GeC7 (P-43m, #215) by GFN1-xTB (tight binding) → mixing energy relative to Ge and C in the Fd-3m structure 960.4 meV per atom